formula, system, functional, remark, arsenic-75 quadrupolar coupling constant CQ [MHz], ∫(ρ↑ − ρ↓) dV over the atom's Voronoi cell [electrons]
GaAs (gallium arsenide), "arsenic vacancy, charge +2, spin 1/2, about C3v symmetry, nucleus: As with 4 Ga at 2.41 to 2.48 Å, 2.41 Å from the atom with the most spin, mean of 3 alike", DD-PBE0 on HSE06 geometries, this charge is never the stable one, 36.9, 0.017